Within r²SCAN, Zr$_3$Cu$_3$Al$_2$ (#189) is found to have an electronic density of states at the Fermi level N(E$_F$) of 0.80 per eV per atom. Within r²SCAN, Ta$_2$Cu (#139) is found to have an electronic density of states at the Fermi level N(E$_F$) of 0.72 per eV per atom. MgNi$_2$Zn (#123) was studied in r²SCAN, where its electronic density of states at the Fermi level N(E$_F$) equals 0.27 per eV per atom. MnPtGe (P-6m2) was studied in r²SCAN, where its electronic density of states at the Fermi level N(E$_F$) equals 0.35 per eV per atom. Within r²SCAN, RhCuZn4 (Cmcm) is found to have an electronic density of states at the Fermi level N(E$_F$) of 0.36 per eV per atom. Within r²SCAN, Ir$_2$PtGe$_4$ (#12) is found to have an electronic density of states at the Fermi level N(E$_F$) of 0.26 per eV per atom. Within r²SCAN, PdCuSb2 (P-3m1) is found to have an electronic density of states at the Fermi level N(E$_F$) of 0.40 per eV per atom. CeCoCd (Cmcm) was studied in r²SCAN, where its electronic density of states at the Fermi level N(E$_F$) equals 0.60 per eV per atom. Pt2GaGe (Pmmn) was studied in r²SCAN, where its electronic density of states at the Fermi level N(E$_F$) equals 0.33 per eV per atom. Within r²SCAN, Ti$_2$TaW$_6$ (#12) is found to have an electronic density of states at the Fermi level N(E$_F$) of 0.85 per eV per atom. Within r²SCAN, theta-TaN (#187) is found to have an electronic density of states at the Fermi level N(E$_F$) of 0.027 per eV per atom. Ca$_3$Zn$_4$Al$_7$ (#12) was studied in r²SCAN, where its electronic density of states at the Fermi level N(E$_F$) equals 0.33 per eV per atom. Within r²SCAN, Ca$_4$PdAl$_3$ (#25) is found to have an electronic density of states at the Fermi level N(E$_F$) of 0.52 per eV per atom. Within r²SCAN+rVV10, Y$_6$Si$_2$TeSe$_3$ (#12) is found to have an electronic density of states at the Fermi level N(E$_F$) of 0.29 per eV per atom. SrLaRh$_2$N$_2$ (#115) was studied in r²SCAN, where its electronic density of states at the Fermi level N(E$_F$) equals 0.32 per eV per atom. Within r²SCAN, Pd7AgP2 (I4/mmm) is found to have an electronic density of states at the Fermi level N(E$_F$) of 0.46 per eV per atom. Within r²SCAN, CrCo$_2$Ni (#166) is found to have an electronic density of states at the Fermi level N(E$_F$) of 0.85 per eV per atom. MgFePd$_4$Ga$_2$ (#123) was studied in r²SCAN, where its electronic density of states at the Fermi level N(E$_F$) equals 0.47 per eV per atom. Within r²SCAN, Sr2PdZn3 (Fmmm) is found to have an electronic density of states at the Fermi level N(E$_F$) of 0.47 per eV per atom. La$_2$CoPd (#38) was studied in r²SCAN, where its electronic density of states at the Fermi level N(E$_F$) equals 0.48 per eV per atom. Within r²SCAN, BaZn$_3$Ga$_2$ (#12) is found to have an electronic density of states at the Fermi level N(E$_F$) of 0.26 per eV per atom. Within r²SCAN, Y$_2$MgNi$_2$ (#65) is found to have an electronic density of states at the Fermi level N(E$_F$) of 0.69 per eV per atom. Within r²SCAN, NiPdSe (#62) is found to have an electronic density of states at the Fermi level N(E$_F$) of 0.56 per eV per atom. CrIr8 (I4/mmm) was studied in r²SCAN, where its electronic density of states at the Fermi level N(E$_F$) equals 0.78 per eV per atom. Ba$_3$CuGa$_4$ (#59) was studied in r²SCAN, where its electronic density of states at the Fermi level N(E$_F$) equals 0.36 per eV per atom. Within r²SCAN, LaRhZn2 (Cmcm) is found to have an electronic density of states at the Fermi level N(E$_F$) of 0.47 per eV per atom. Within r²SCAN+rVV10, CuAuIn$_2$Se$_4$ (#121) is found to have an electronic density of states at the Fermi level N(E$_F$) of 0.007 per eV per atom. Within r²SCAN, Sc4Ni2PdIn (R-3m) is found to have an electronic density of states at the Fermi level N(E$_F$) of 0.55 per eV per atom. PdGaAl (F-43m) was studied in r²SCAN, where its electronic density of states at the Fermi level N(E$_F$) equals 0.35 per eV per atom. BaInSb (#62) was studied in r²SCAN+rVV10, where its electronic density of states at the Fermi level N(E$_F$) equals 0.081 per eV per atom. Within r²SCAN, CaLa$_6$Mg$_2$ (#12) is found to have an electronic density of states at the Fermi level N(E$_F$) of 0.88 per eV per atom. Mg$_4$Al$_3$ (#176) was studied in r²SCAN, where its electronic density of states at the Fermi level N(E$_F$) equals 0.45 per eV per atom.